In4GaAs5 in Cm, neutral In vacancy (site 4 of 4), 30-atom cell by AM05 (remark: doubtful) → net spin moment of the cell 0.961 μB
rhombohedral Li2NbO6Os in R-3, Os-site vanadium, 1 in 4 by HSE06 (remark: not the ground state) → net spin moment of the cell 9 μB, largest spin moment on one atom 1.391 μB